Simulation summary

Va_Se in orthorhombic Ga₂Se₄Sn (space group Cccm) (Wyckoff position 8l (0.23, 0.92, 0)) was studied in DFT-HSE06 (remark: further charges may be stable; The perfect crystal gains by a distortion that a defect or a carrier set off in another calculation, so it is probably unstable at 0 K, and these numbers are for the undistorted form), where its transition level above valence band (+2/0) equals 0.99 eV and its transition level below conduction band (+2/0) equals 1.03 eV.
Within r2SCAN with HSE06 band edges, F_O in tetragonal BaO₄W is found to have a transition level above valence band (+1/0) of 4.26 eV, a transition level below conduction band (+1/0) of 2.06 eV, a transition level above valence band (0/-1) of 4.98 eV and a transition level below conduction band (0/-1) of 1.34 eV.
La_Sr in inverse perovskite OSnSr₃ was studied in DFT-HSE06, where its transition level above valence band (+1/0) equals 0.16 eV and its transition level below conduction band (+1/0) equals 0.00 eV.
Within r2SCAN with HSE06 band edges, Tm_Ti in orthorhombic N₂O₃Ti₃ (space group Cmcm) (Wyckoff site 4c, atomic coordinates 0, 0.2, 0.25) (remark: 4f levels left out) is found to have a transition level above valence band (0/-1) of 0.01 eV and a transition level below conduction band (0/-1) of 2.72 eV.
Within DFT-HSE06, Va_Ac in hexagonal AcCl₃ (space group P6₃/m) is found to have a transition level above valence band (+3/+1) of 0.52 eV, a transition level below conduction band (+3/+1) of 5.85 eV, a transition level above valence band (+1/-1) of 1.38 eV, a transition level below conduction band (+1/-1) of 4.99 eV, a transition level above valence band (-1/-3) of 2.01 eV and a transition level below conduction band (-1/-3) of 4.36 eV.
A vanadium atom occupying a praseodymium lattice site in cubic NaPrTe₂ (space group Fd3̄m) was studied in r2SCAN+rVV10 with HSE06 band edges (remark: 4f levels left out), where its transition level above valence band (+1/0) equals 0.10 eV, its transition level below conduction band (+1/0) equals 1.53 eV, its transition level above valence band (0/-1) equals 0.79 eV and its transition level below conduction band (0/-1) equals 0.83 eV.
Ba_Pd in monoclinic BaO₈P₂Pd (space group C2/m) was studied in DFT-HSE06 (remark: further charges may be stable), where its transition level above valence band (0/-1) equals 1.35 eV, its transition level below conduction band (0/-1) equals 1.25 eV, its transition level above valence band (-1/-2) equals 1.36 eV and its transition level below conduction band (-1/-2) equals 1.24 eV.
Sc on Ba's site in cubic BaF2 (space group Fm-3m) was studied in r2SCAN with HSE06 band edges (remark: further charges may be stable), where its transition level above valence band (+1/0) equals 7.73 eV, its transition level below conduction band (+1/0) equals 1.04 eV, its transition level above valence band (0/-1) equals 7.95 eV and its transition level below conduction band (0/-1) equals 0.81 eV.
Within r2SCAN+rVV10 with HSE06 band edges, O vacancy in tetragonal BiOCl (space group P4/nmm) (remark: further charges may be stable) is found to have a transition level above valence band (+2/0) of 2.43 eV and a transition level below conduction band (+2/0) of 1.15 eV.
Te vacancy in Mg4TeSe3 (space group R3m) was studied in DFT-HSE06 (remark: further charges may be stable), where its transition level above valence band (+2/0) equals 0.93 eV and its transition level below conduction band (+2/0) equals 1.53 eV.
Taᵢ in orthorhombic CN₄Si₂ (space group Aea2) was studied in DFT-HSE06, where its transition level above valence band (+4/+3) equals 0.05 eV, its transition level below conduction band (+4/+3) equals 5.74 eV, its transition level above valence band (+3/+2) equals 0.52 eV, its transition level below conduction band (+3/+2) equals 5.27 eV, its transition level above valence band (+2/+1) equals 1.45 eV and its transition level below conduction band (+2/+1) equals 4.34 eV.
Within r2SCAN+rVV10 with HSE06 band edges, Ge_S in monoclinic GePdS₃ (space group C2/m) (Wyckoff site 4i, x = 0.42, y = 0, z = 0.71) (remark: further charges may be stable) is found to have a transition level above valence band (-1/-2) of 1.89 eV and a transition level below conduction band (-1/-2) of 0.34 eV.
Li on Ca's site in orthorhombic CaTiO3 (space group Pnma) was studied in DD-RSH-CAM (remark: By its imaginary polar vibration the perfect crystal would distort at 0 K, and these numbers are for the undistorted form), where its transition level above valence band (+2/+1) equals 1.42 eV, its transition level below conduction band (+2/+1) equals 3.52 eV, its transition level above valence band (+1/-1) equals 1.52 eV and its transition level below conduction band (+1/-1) equals 3.42 eV.
P on S's site in chalcopyrite AgAlS2 (space group I-42d) was studied in r2SCAN with HSE06 band edges, where its transition level above valence band (+1/0) equals 0.46 eV, its transition level below conduction band (+1/0) equals 2.69 eV, its transition level above valence band (0/-1) equals 1.55 eV and its transition level below conduction band (0/-1) equals 1.60 eV.
Within PBE0, Sc on Hf's site in HfO2 (space group Pca21) is found to have a transition level above valence band (0/-1) of 1.10 eV.
Siᵢ in chalcopyrite As₂CdSi was studied in r2SCAN with HSE06 band edges, where its transition level above valence band (+2/+1) equals 0.35 eV, its transition level below conduction band (+2/+1) equals 1.08 eV, its transition level above valence band (+1/0) equals 0.73 eV and its transition level below conduction band (+1/0) equals 0.69 eV.